compound & symmetry & system & theory & result \\
\hline
Bi2NbO5F & Pca21 & - & DFT (r2SCAN) & effective e$_{33}$ along the optimum direction 8.48 C/m²; longitudinal d$_{max}$ 75.3 pC/N; max. shear d coefficient 147 pC/N; magnitude of the hydrostatic piezoelectric strain constant 65.8 pC/N; maximum longitudinal piezoelectric voltage coefficient 43.9 mV m/N; (k_t²)_max 34.7 % \\
BaBeF4 & Pnma & - & DFT (r2SCAN) & constant-volume specific heat capacity at 298 K 0.528 J g⁻¹ K⁻¹ \\
tetragonal Ba$_{2}$HI$_{2}$F & P-4m2, tetragonal & at 600 K & r2SCAN+rVV10 & cubic force at classical thermal amplitudes (% of harmonic) 28; four-phonon share of heat-carrying phonon scattering in per cent 27; percentage of κ$_{lat}$ carried by phonon coherences 12 \\
monoclinic lanthanum cobalt manganese oxide & - & at 600 K & r2SCAN+U & a-axis lattice thermal conductivity 2.7 W/(m K); κ$_{lat}$ (b axis) 2.3 W/(m K); c-axis lattice thermal conductivity 2.4 W/(m K) \\